DFT results

Crystal  Symmetry  Case  Theory  Remark  Result
gas-phase ion-pair formation e⁻ + MoCpMe → MoCp⁺ + CH3⁻ + e⁻  -  -  PBE0-D3(BJ)//ωB97X-D3(BJ)  not checked against measurements  thermochemical threshold at 0 K 8.85 eV
In-Ga-Zn oxide (amorphous, 3:1:2 metal atomic ratio)  -  O atom (bonded to 2 In and 1 Ga; 3.37 Å from the defect) at interstitial H (charge -1; as a hydroxyl; nearest metals In at 2.4 Å, In at 2.5 Å, Ga at 2.6 Å, Zn at 2.7 Å and Zn at 2.8 Å)  HSE06 on r²SCAN geometries  such values missed their lab check; a learned potential made the glass; metals trap two of the electrons, and in HSE06 such forms are almost never as stable as charge +1  ¹⁷O quadrupole coupling constant (C_Q) 4.54 MHz
amorphous HfO2 with 6.7 F per nm²  -  ligand transfer F* + HCOOH → HCOO* + HF, which hands HCOO to a top Hf atom (originally bonded to 5 F and 1 O), 1.19 nm² cell  r²SCAN+rVV10  one patch of a glass that a learned potential made; the surface is metastable, as it has a lower form  TS Bader partial charge on the reacting F atom -0.77 e; TS Bader partial charge on the reacting H atom 0.70 e
the gas-phase dissociation nBuOH → CH3CH2CH2CHOH + H  -  parent molecule: 1-butanol  CCSD(T)//ωB97X-D3(BJ)  not checked against measurements  bond dissociation energy D_0 4.03 eV
a-InGaZnO4 (low density, 4.75 g/cc)  -  Zn atom (bonded to 3 O; 3.31 Å from the defect) at an O vacancy (charge +2; the missing O was bonded to 1 In and 1 Ga; nearest metals In at 2.4 Å, Ga at 2.5 Å, In at 3.0 Å, Ga at 3.3 Å and Zn at 3.3 Å)  DFT-r2SCAN  not checked against measurements; a learned potential made the glass; includes a lasting rearrangement of the glass; without the cell's charged background, about 0.2 eV higher per unit of positive charge; with the core hole its sign may differ  initial-state Zn 1s core-level shift (CLS) from the mean Zn binding energy in the defect-free film 0.62 eV; initial-state zinc 1s core-electron binding energy minus that of the same atom without the defect 0.31 eV
Al3Ir  P63/mmc  single-crystalline, specularity parameter p = 0, average over crystal orientations  r²SCAN + spin-orbit coupling + a Boltzmann size-effect model  not checked against measurements; its bulk resistivity comes from a calculation that missed its lab check; the lattice has imaginary phonons at 295 K in one or more functionals  ρ_film (5 nm, 295 K) 69.8 μΩ-cm; ρ_film (10 nm, 295 K) 52.1 μΩ-cm; ρ_film (20 nm, 295 K) 41.7 μΩ-cm; ρ_film (50 nm, 295 K) 34.8 μΩ-cm
hcp Co  P63/mmc  Ag on Co's site  DFT-PBEsol  -  local moment of the impurity atom 0.1 μB; change in total magnetic moment due to the defect -1.7 μB
Pca2₁ HfO2 with Ga on 12.5% and Nb on 12.5% of the cation sites  -  stress-free, one Hf24Ga4Nb4O64 SQS, most favourable unconstrained ferroelectric reversal path identified in a cell of 32 f.u.  r²SCAN+rVV10  not checked against measurements; the saddle is unconfirmed  barrier height for polarization switching 12.8 meV per formula unit